Simulation summary

compound; system; functional; remark; smallest-magnitude principal value of the ²⁷Al hyperfine tensor [MHz]; principal ²⁷Al hyperfine coupling of second-largest magnitude [MHz]; principal ²⁷Al hyperfine coupling of largest magnitude [MHz]
wurtzite aluminium nitride; complex of Mg substituting for Al and H in an interstitial position (Mg_Al–Hᵢ), charge -1, spin 1/2, about Cs symmetry, nucleus: Al with 4 N at 1.87 to 1.92 Å and 1 H at 1.97 Å, 1.97 Å from the atom with the most spin, mean of 2 alike; HSE06; "this charge is never the stable one; the isotropic part lacks core polarization"; -10.8; -15.0; -15.1